| Crystal | Method | Work of separation [J/m²] | Shortest distance across [Å] | Interface dipole [eV] |
|---|---|---|---|---|
| SnO(001)/MgTi₂O₅(001) junction | r2SCAN+rVV10 | 0.300 | 3.14 | 0.205 |